Calculated properties

the reaction Al(CH3CH(CH2)CH3)(Cp)* → Al(Cp)* + CH3CH(CH2)CH3* on Al-terminated RuAl(100) was studied in harmonic transition-state theory on optB88-vdW//rev-vdW-DF2 (remark: the same calculation in rev-vdW-DF2 missed its lab check on barriers; the saddle has no imaginary mode on a rigid slab), where its log10 of the forward rate constant in s⁻¹ (200 °C) equals 5.9, its log10 of the forward rate constant in s⁻¹ (300 °C) equals 7.3, its log10 of the forward rate constant in s⁻¹ (400 °C) equals 8.3 and its log10 of the backward rate constant in s⁻¹ (300 °C, per site at unit coverages) equals 8.7.

the elementary step CH2NCH2* + O* → CH2NCH* + OH* on Cu(111) was studied in rev-vdW-DF2 (remark: not checked against measurements), where its reaction energy (each species adsorbed separately) equals 0.06 eV.

Within rev-vdW-DF2//r2SCAN+rVV10, the ligand transfer O* + TiF4 → O-TiF3* + F*, which hands F to a top Hf atom (originally bonded to 5 O) on bare amorphous HfO2 (1.19 nm² cell) (remark: not checked against measurements; a higher saddle may lie on the way; one patch of a glass that a learned potential made) is found to have a transition-state energy (relative to the separated reactants) of -1.84 eV and a reverse barrier of 0.08 eV.

P on O's site in InGaZnO4 (space group P2/m) (with its cations ordered, on the O site with 2 Ga + 2 Zn neighbours at a mean 2.03 Å, net spin 1 μB at charge +2 and 0 μB at charge +1) was studied in HISS (remark: one charge is never the lowest (negative U)), where its mass-weighted displacement ΔQ between the charge states (+2/+1) equals 3.40 amu^½ Å and its largest displacement of an atom between the charge states (+2/+1) equals 0.16 Å.